Rb2In2B2P4O16(OH)2 (space group P-1) was studied in r²SCAN, where its electronic contribution to the dielectric constant equals 2.59, its ionic contribution to the dielectric constant equals 3.41, its optical refractive index equals 1.61, its birefringence Δn equals 0.016, its below-gap reflectance equals 0.055 and its clamped-ion polarisability equals 30.9 Å³ per formula unit.
Mg2TiSnO6 (space group R3, No. 146) was studied in r²SCAN (remark: signs depend on the cell's orientation), where its electronic EO coefficient r33^el equals 1.87 pm/V, its electronic EO coefficient r51^el equals 0.20 pm/V, its electronic EO coefficient r11^el equals -0.39 pm/V, its electronic EO coefficient r22^el equals -0.41 pm/V, its electronic EO coefficient r13^el equals 0.19 pm/V and its electronic EO coefficient r41^el equals 0.00 pm/V.
Within r2SCAN + SOC, ScSe2 (space group C2/m, No. 12) (remark: The undoped crystal's own electrons and holes change the coefficient by 10 μV/K or more up to 10¹⁹ per cm³ at 600 K and up to 10¹⁹ at 900 K, and the second set's often at heavier doping and lower temperature too. Those values hang on the gap, and on giving electrons and holes the same relaxation time. r2SCAN usually makes a gap too narrow. HSE06 gives these bands a gap of 0.87 eV) is found to have a ratio of electrical conductivity to relaxation time at 300 K without doping of 0.0012 ×10¹⁸ per Ω m s, a ratio of electrical conductivity to relaxation time at 600 K without doping of 0.14 ×10¹⁸ per Ω m s and a ratio of electrical conductivity to relaxation time at 900 K without doping of 0.85 ×10¹⁸ per Ω m s.
SrCoF5 (space group C2/c) was studied in r2SCAN+U, where its largest phonon frequency in the Brillouin zone equals 674 cm-1, its zone-center wavenumber νLO of the highest longitudinal mode equals 674 cm-1, its ⟨ωph⟩ equals 255 cm-1, its Debye characteristic temperature from the first moment of the phonon spectrum equals 489 K, its width of the largest phonon bandgap equals 31 cm-1 and its zero-point vibrational energy (ZPVE) equals 47.4 meV atom⁻¹.
Within r²SCAN, Ca2SnO2S2 (space group C2/m, No. 12) is found to have a largest phonon frequency in the Brillouin zone of 660 cm-1, a zone-center wavenumber νLO of the highest longitudinal mode of 660 cm-1, a ⟨ωph⟩ of 259 cm-1, a Debye characteristic temperature from the first moment of the phonon spectrum of 496 K, a width of the largest phonon bandgap of 67 cm-1 and a zero-point vibrational energy (ZPVE) of 48.1 meV atom⁻¹.
Within HSE, TaPtAl (space group F-43m, No. 216) is found to have an electronic contribution to the dielectric constant of 17.6, an optical refractive index of 4.19, a birefringence Δn of 0.000, a below-gap reflectance of 0.378 and a clamped-ion polarisability of 11.1 Å³ per formula unit.
Within r2SCAN + SOC, negative charge carriers (e⁻) in YCuSnSe2S (space group Cmcm, No. 63) is found to have a Seebeck coefficient at 900 K and a carrier concentration of 1e+18 cm⁻³ of -739 uV/K, a Seebeck coefficient at 900 K and a carrier concentration of 1e+19 cm⁻³ of -542 uV/K, a Seebeck coefficient at 900 K and a carrier concentration of 1e+20 cm⁻³ of -346 uV/K and a Seebeck coefficient at 900 K and a carrier concentration of 1e+21 cm⁻³ of -158 uV/K.
Within r²SCAN, the Hg 4f level in MgHg3Te4 (space group P-43m, No. 215) (reference: mercury, in space group 166) is found to have a VBM-referenced binding energy (BE) of 99.71 eV, a XPS binding energy shift of -0.19 eV, an initial-state BE shift of -0.62 eV and a core-level shift due to final-state effects of 0.43 eV.